Within PBE0, C8H6Se2 [P21/c] (on the lattice of C8H6S2) is found to have a calculated band gap of 3.73 eV. Na2AlScTe4 [P2/m] was studied in PET-OMat-S (machine-learned potential), where its cell volume per atom equals 28.7 Å^3/atom. A sheet of CuCl2 was studied in r2SCAN, where its calculated band gap equals 0.82 eV. Within SCAN, D022 ZrAl3 is found to have a density of electronic states g(E) within roughly 0.2 eV on either side of the Fermi level of 0.331 states/eV per atom and a mean Fermi speed of 6.216 10⁵ m/s. wurtzite BeSe [P6_3mc] was studied in r2SCAN, where its electron effective mass equals 0.39 m_0. Within PET-OMAD-S (machine-learned potential), ZrNbW [Imma] is found to have a frequency of the lowest Γ-point optical mode (negative values denote imaginary frequencies) of 113.0 cm^-1. Within SCAN, MgZrTe2 [P63/mmc] is found to have a directionally averaged hole effective mass (harmonic mean) of 0.751 m_0. Within r2SCAN-L, HfCuPb [P6_3/mmc] (at the lattice parameters of HfCuSn) is found to have a density of electronic states g(E) within roughly 0.2 eV on either side of the Fermi level of 0.339 states/eV per atom. Within r2SCAN+D3(BJ), α-N [Pa-3] (started as Pa-3) is found to have a structural energy difference relative to the R-3c form of -1.72 meV atom⁻¹. Within HSE06, TaNbO5 [Immm] is found to have a calculated minimum vertical band gap of 3.437 eV. Within r2SCAN, SrTa4O11 [P6322] (+2% uniaxial strain along [1-100]) is found to have a ⟨ε⊥⟩ of -0.798 %. Mg2AgAlTe4 [I-42m] (-1% (100) biaxial strain) was studied in HSE06, where its cell volume per atom equals 32.0 Å^3/atom. Hf6RhPb2 [P-62m] was studied in SevenNet-0 (machine-learned potential), where its c44 equals 33.54 GPa, its Voigt-Reuss-Hill Poisson ratio ν_VRH equals 0.409, its polycrystalline P-wave velocity equals 3.154 km s⁻¹, its transverse sound velocity vt of the polycrystalline aggregate equals 1.236 km s⁻¹ and its θD from the mean sound velocity equals 149.5 K. Within PBEsol, Ir4In3Pb3 [P2/m] is found to have a density of electronic states g(E) within roughly 0.2 eV on either side of the Fermi level of 0.410 states/eV per atom, a Hill-averaged shear modulus GH of 35.88 GPa, a Hill-averaged Young's modulus of 98.66 GPa, a Voigt-Reuss-Hill Poisson ratio ν_VRH of 0.375, a polycrystalline P-wave velocity of 3.564 km s⁻¹ and a transverse sound velocity vt of the polycrystalline aggregate of 1.595 km s⁻¹. Within SCAN, HfPdCdAl [F-43m] is found to have a cell volume per atom of 17.3 Å^3/atom. Within rev-vdW-DF2, ZrTiSnS6 [R3] is found to have a cell volume per atom of 21.6 Å^3/atom. Within WC, ZnInAsSe [R3m] (+3% (0001) biaxial strain) is found to have a strain energy per atom of 15.08 meV atom⁻¹ and a mean biaxial stress (tension positive) of 3.176 GPa. Within MACE-MPA-0 (machine-learned potential), Cd3Hg2ZnTe6 [P3m1] is found to have a cell volume per atom of 35.7 Å^3/atom. TiAg [R-3m] was studied in SCAN, where its calculated band gap equals 0.00 eV. CTe2 [Cmce] (at 2 GPa) was studied in HSE06, where its density of electronic states g(E) within roughly 0.2 eV on either side of the Fermi level equals 0.031 states/eV per atom. Hf3TiFe8 [R3m] was studied in r2SCAN (remark: doubtful), where its cell volume per atom equals 14.2 Å^3/atom. Within r2SCAN+rVV10, TiV5Cr2 [I4/mmm] is found to have a cell volume per atom of 13.0 Å^3/atom. Within r2SCAN+D4, Hg2SiS4 [I-42m] is found to have a calculated band gap of 1.57 eV. Within r2SCAN, Be2Zn3Se3Te2 [Cm] is found to have an E_f of -0.70 eV per atom. InS [Fm-3m] (at 1.5 GPa) was studied in HSE12s, where its density of electronic states g(E) within roughly 0.2 eV on either side of the Fermi level equals 0.422 states/eV per atom and its mean Fermi speed equals 8.839 10⁵ m/s. Within r2SCAN+D3(BJ), C2HgN2Se2 [C2/m] (pressurized to 0.5 GPa) is found to have an electron effective mass of 0.73 m_0. LaSc6GaN8 [C2/m] was studied in LDA, where its calculated band gap equals 0.00 eV. Within LDA, V2GaSi [P6_3/mmc] is found to have a cell volume per atom of 14.3 Å^3/atom. Within r2SCAN-L, LaAg5S4 [C2/m] (remark: doubtful) is found to have a directionally averaged hole effective mass (harmonic mean) of 0.926 m_0. BaCu2TiS4 [I222] (at 3 GPa) was studied in SCAN, where its directionally averaged hole effective mass (harmonic mean) equals 0.428 m_0. Within HSE12, ScAgZnAl [F-43m] is found to have a bulk modulus of 94 GPa. Ba4Pt [Pm-3m] was studied in PBEsol, where its cell volume per atom equals 48.4 Å^3/atom.